Task: estimate the r2SCAN result for an In atom (bonded to 6 O; to 5 O without the defect; 2.73 Å from the defect) at an O vacancy holding one H (charge +1; as H on metal; the missing O was bonded to 2 In and 1 Zn; nearest metals In at 2.1 Å, Zn at 2.5 Å, Zn at 2.6 Å, In at 2.7 Å and Zn at 3.2 Å) in amorphous In-Ga-Zn oxide (In:Ga:Zn = 2:1:2) (remark: such values missed their lab check, which had only other elements; a learned potential made the glass).
Answer: ¹¹⁵In nuclear quadrupole coupling constant (C_Q) 301 MHz and electric field gradient asymmetry parameter 0.51

Task: estimate the PBE0-D4//rev-vdW-DF2 result for solid Ti(C15H21N3Si)(NMe2)2 (C15H21N3Si has SMILES Cc1c(C)c(C)[c-]([Si](C)(C)[N-]c2ncccn2)c1C) (molecular crystal, space group P21/c, 8 formula units per primitive cell) (remark: the same calculation in rev-vdW-DF2 missed its lab check on differences between like compounds).
Answer: E_sub (no ZPE or thermal corrections) 115.5 kJ mol⁻¹, Δ_subH at 298 K (approximated by static Δ_subE − 2RT) 110.6 kJ mol⁻¹ and DFT-D4 dispersion term in the electronic sublimation energy 137.6 kJ mol⁻¹

Q: What does HSE06 give for a Si vacancy with added H near the interface of pseudomorphic Si0.75Ge0.25 on Si(001) (3.4 Å into the Si from interface 1) (remark: one site in one model; not checked against measurements)?
A: The binding energy (positive if bound) relative to interstitial H 6.8 Å into the Si (Fermi level at the CBM of Si0.75Ge0.25) is 1.69 eV.

Task: estimate the r2SCAN result for a Ga atom (neighbours O at 1.82, 1.84, 1.90 and 1.94 Å; nearest metal Zn at 2.84 Å; 3.3 Å from the defect) at interstitial H (charge +1; as a hydroxyl; nearest metals Ga at 2.3 Å, Ga at 2.6 Å, Ga at 2.7 Å, Ga at 3.1 Å and Ga at 3.3 Å) in amorphous gallium-zinc oxide (2:1 Ga:Zn) (remark: such values missed their lab check; a learned potential made the glass; includes a lasting rearrangement of the glass).
Answer: nuclear quadrupole coupling constant C_Q of ⁷¹Ga 24.8 MHz and electric field gradient asymmetry parameter 0.83

Q: What does LAK on r2SCAN geometries give for an In atom (bonded to 5 O and 1 H; to 6 O without the defect; 2.00 Å from the defect) at an O vacancy holding one H (charge +1; as H on metal; the missing O was bonded to 3 In and 1 Zn; nearest metals Zn at 1.9 Å, In at 2.1 Å, In at 2.2 Å, In at 2.8 Å and Zn at 3.0 Å) in In-Ga-Zn oxide (amorphous, 5:1:3 metal atomic ratio) (remark: such values missed their lab check, which had only other elements; a learned potential made the glass)?
A: The ¹¹⁵In nuclear quadrupole coupling constant (C_Q) is 130 MHz.

Q: What does HSE06 give for Si on Hf's site next to a vacancy of O in HfO2 [Pca21] (charge -1, spin 1/2, on the O site with 3 Hf at a mean 2.10 Å, about C1 symmetry, nucleus: O with 1 Si at 1.75 Å and 2 Hf at 2.08 to 2.24 Å, 1.75 Å from the atom with the most spin) (remark: the electron may be partly the host's own; the sign means little, as η is near 1)?
A: The oxygen-17 quadrupole coupling constant (QCC) is -2.94 MHz and the asymmetry parameter η is 0.97.

Task: estimate the PBEsol result for perovskite KTaO3 ((110) film at -2% biaxial strain, space group Amm2) (remark: not checked against measurements).
Answer: strain energy with respect to the stress-free structure 67.9 meV per formula unit and average biaxial stress (+ tensile, − compressive) -8.8 GPa

Task: estimate the r2SCAN + T-matrix and Boltzmann transport result for Re on C's site in 3C-SiC [F-43m] (charge +1, 2 unpaired electrons, Re relaxed off the site, no free-carrier scattering, 1e20 defects/cm³) (remark: this method missed its lab check on dopants that give free carriers; the defect's scattering is probably a little low; leaves out scattering by the defect's spin or reorientation).
Answer: ⟨τ_ph-def⁻¹⟩ at 2 THz (IFC perturbation only) 0.17 ns⁻¹, ⟨τ_ph-def⁻¹⟩ at 3 THz (IFC perturbation only) 0.98 ns⁻¹, ⟨τ_ph-def⁻¹⟩ at 4 THz (IFC perturbation only) 3.8 ns⁻¹, ⟨τ_ph-def⁻¹⟩ at 6 THz (IFC perturbation only) 40 ns⁻¹, ⟨τ_ph-def⁻¹⟩ at 8 THz (IFC perturbation only) 190 ns⁻¹ and ⟨τ_ph-def⁻¹⟩ at 12 THz (IFC perturbation only) 140 ns⁻¹

Q: What does harmonic transition-state theory on rev-vdW-DF2 give for the reaction Mo(PhEt)* + O* → Mo* + cyclo[C(CH2CH3)(O)CHCHCHCHCH]* on Mo(321) (PhEt: ethylbenzene) (remark: this method missed its lab check on barriers; an adsorbate's ring lies on the surface, and has nearly left its metal; the saddle is only one stage's, and another may be higher; the barrier may be too low, as DFT didn't follow the whole path; DFT didn't follow the whole path)?
A: The log10 of the forward rate constant in site⁻¹ s⁻¹ at 200 °C and unit coverages is -13.9, the log10 of the forward rate constant in site⁻¹ s⁻¹ at 300 °C and unit coverages is -9.2 and the log10 of the forward rate constant in site⁻¹ s⁻¹ at 400 °C and unit coverages is -6.0.

Task: estimate the HSE06+rVV10 on r2SCAN+rVV10 geometries result for one niobium atom on free-standing monolayer 1H-MoSe2 with oxygen in place of one selenium of the upper face (remark: the same calculation in r2SCAN+rVV10 missed its lab check; at its deepest site the atom has taken the place of one Mo, which it pushed off; a lower state that displaces an atom of the sheet isn't counted).
Answer: E_sheet + E_free atom − E_sheet+atom at the most stable site 4.06 eV and lowest-energy-site energy with respect to an adatom on the pristine monolayer -1.79 eV

Task: estimate the r2SCAN+rVV10 result for layered hexagonal AlN alloyed with Ca and Si (16.7% and 16.7% of the cation sublattice, respectively), flat layers imposed (clamped to the wurtzite phase's (0001) plane at +1% biaxial strain, one quasi-random Al32Ca8Si8N48 cell) (remark: not checked against measurements).
Answer: energy relative to the wurtzite film 425.5 meV per formula unit

Task: estimate the PBEsol on r2SCAN geometries result for Cd on Ti's site in TiSi2 [Fddd] (remark: not checked against measurements).
Answer: defect formation energy of dissolved Cd, chemical potentials fixed by bulk Cd and bulk Ti 4.05 eV

Task: estimate the optB88-vdW//rev-vdW-DF2 result for the reaction Hf(NH3)Br* → Hf(NH3)* + Br* on Hf/N-terminated HfN(100) (remark: this method puts whole depositions too far uphill).
Answer: surface reaction energy ΔE, each adsorbate in its own cell 0.56 eV

Q: What does r2SCAN on r2SCAN+rVV10 geometries give for a Cl atom (bonded to Hf; one of 4 alike) of intact adsorbed HfCl4 on Si(111), with one OH on each top Si atom (coverage 0.87 per nm²) (remark: an idealized termination)?
A: The net Bader charge of the chlorine atom in the ground state is -0.60 e, the Q_Bader of Cl (final state, incl. core-hole charge) is 0.10 e, the core-hole-induced increase in the adsorbate's Bader electron count (overestimates CT) is 0.15 and the initial-state Cl 2p3/2 CLS range over like atoms (max − min) is 0.26 eV.

Q: What does RPBE on rescaled r2SCAN geometries give for a freestanding 0.46-nm-thick (100)-oriented thin film of triniobium aluminide [Pm-3n, cubic] (3 atomic layers, both faces Al/Nb-terminated, 300 K, current along the more conductive in-plane <100> axis) (remark: not checked against measurements; functionals differ widely on its moments)?
A: The ballistic-limit G/W (chemical potential shift Δμ = -0.2 eV) is 2.87 G₀/nm, the ballistic-limit G/W (chemical potential shift Δμ = -0.1 eV) is 3.79 G₀/nm, the ballistic-limit G/W (chemical potential shift Δμ = +0.1 eV) is 4.36 G₀/nm and the ballistic-limit G/W (chemical potential shift Δμ = +0.2 eV) is 3.96 G₀/nm.

Task: estimate the HSE06 result for the complex formed by a calcium dopant on an aluminum site and a nitrogen monovacancy in aluminium nitride (charge +1, spin 1/2, about Cs symmetry, nucleus: N with 4 Al at 1.85 to 1.91 Å, 1.85 Å from the atom with the most spin, mean of 2 alike).
Answer: principal component of A(¹⁴N) with the smallest absolute value 6.07 MHz, intermediate-magnitude principal value of the ¹⁴N hyperfine tensor 6.16 MHz, largest-magnitude principal value of the ¹⁴N hyperfine tensor 11.8 MHz and part of the ¹⁴N hyperfine constant a_iso due to core-electron spin polarization -1.67 MHz